Computed values

| Formula | Symmetry | Theory | Remark | Total-energy difference E − E(ordered Imma) [meV atom⁻¹] |
|---|---|---|---|---|
| monoclinic TiMoN | C2 | optB86b-vdW | doubtful: it includes the strain energy of another functional's geometry | -4.883 |
| tetragonal MgSnO₂ | P4/nmm | PET-MAD-S 1.6 (machine-learned potential) | - | -26.46 |